1. C15 MgCu2, (311)-oriented surface: r2SCAN meta-GGA (remark: on (311), with the saddle 0.42 eV below the gas) DFT-r2SCAN reaction barrier for H2O dissociation starting from the free molecule and clean surface 0.00 eV